Within PBE, the chromium iron telluride CrFeTe₂ in Pmma, No. 51 (1:1 superlattice) (remark: not the ground state; doubtful: it includes the strain energy of another functional's geometry) is found to have a formation energy per atom of 0.09 eV atom⁻¹.

rutile tungsten dioxide was studied in PBE+D3(BJ)-ATM, where its calculated electronic band gap equals 0.00 eV.

the molybdenum tungsten oxide MoWO₆ in P2₁/m, No. 11 (2:2 superlattice) was studied in PBE, where its modulus of rigidity (Hill average) equals 72.01 GPa and its Young's modulus (Voigt–Reuss–Hill average) equals 176.2 GPa.

Within PET-OMAD-S (machine-learned potential), Ti₂Nb₂Si₃Pd in Pmmm, No. 47 is found to have a θD from elastic constants of 412.9 K.

In2AlGaP2As2 in P1 (2 + 2 superlattice) was studied in PBE, where its average nearest-neighbor distance around Al (CN = 4) equals 2.475 Å.

Within SevenNet-0 (machine-learned potential), the beryllium iron nickel silicide BeFeNiSi in F4̄3m, No. 216 is found to have a formation energy per atom of -0.48 eV atom⁻¹.

Within LDA, a 2D sheet of lead chloride (bilayer, 0° twist, Cl over deeper-lying Cl) is found to have an EA of 4.44 eV.

MnCrNi2As2 in Pmm2 (1 + 1 superlattice) was studied in PBEsol, where its volume equals 12.7 A^3/atom.